{"compound": "RuRh2Ga3 intermetallic", "space_group": "P-3m1, trigonal", "method": "HSEsol", "DOS near E_F (about ±0.4 eV) [states/eV per atom]": 0.166}
{"compound": "D03 triiron aluminide", "experimental value": "ordered moment 1.46 μB (D03, for Fe, 298 K, A site, neutron diffraction)", "method": "TM", "DOS near E_F (about ±0.4 eV) [states/eV per atom]": 0.936, "spin polarization around the Fermi energy [%]": -36.86, "largest single-site spin moment (m_max) [Bohr magnetons]": 2.339}
{"compound": "HfZr3Se6Te2", "space_group": "Cm", "method": "rVV10", "DOS near E_F (about ±0.4 eV) [states/eV per atom]": 0.217}
{"compound": "Ni4Cu4Zn intermetallic", "space_group": "I4/mmm, tetragonal", "system": "point defect Au_Cu, site fraction 1/12", "method": "r²SCAN+SOC", "DOS near E_F (about ±0.4 eV) [states/eV per atom]": 0.952}
{"compound": "strontium rhodium oxide SrRh2O6", "space_group": "P-31m, trigonal", "system": "point defect Ru_Rh, site fraction 1/6", "method": "DFT (PBEsol)", "DOS near E_F (about ±0.4 eV) [states/eV per atom]": 0.706, "spin polarization around the Fermi energy [%]": -3.17, "net spin magnetic moment per cell [Bohr magnetons]": 0.141, "largest single-site spin moment (m_max) [Bohr magnetons]": 0.339}
{"compound": "Ti5RuFe4", "space_group": "P4/mmm", "method": "MS-B86bl", "DOS near E_F (about ±0.4 eV) [states/eV per atom]": 0.294}
{"compound": "MgZr3N", "space_group": "Pmmm", "method": "DFT-LDA", "DOS near E_F (about ±0.4 eV) [states/eV per atom]": 0.659}
{"compound": "tantalum cobalt silicide Ta2Co3Si", "space_group": "P6_3/mmc, hexagonal", "system": "point defect Sb_Si, site fraction 1/6", "method": "DFT (PBEsol)", "DOS near E_F (about ±0.4 eV) [states/eV per atom]": 0.998}
{"compound": "CaRh3Ga2 intermetallic", "space_group": "P6/mmm, hexagonal", "system": "point defect V_Ga^{0}, 36 atoms/cell", "method": "HISS", "DOS near E_F (about ±0.4 eV) [states/eV per atom]": 0.389}
{"compound": "ScHfZnIn", "space_group": "P4mm", "system": "Hg substituting for Zn, 1 in 8", "method": "DFT (PBEsol)", "DOS near E_F (about ±0.4 eV) [states/eV per atom]": 0.773}
{"compound": "Hf4Ir3Cu", "space_group": "Pmm2", "system": "Ni substituting for Cu, 1 in 4", "method": "DFT (PBEsol)", "DOS near E_F (about ±0.4 eV) [states/eV per atom]": 0.608}
{"compound": "tantalum disulfide", "space_group": "R-3m, rhombohedral", "system": "point defect O_S, O doping level: 12.5%", "method": "rev-vdW-DF2", "DOS near E_F (about ±0.4 eV) [states/eV per atom]": 0.456}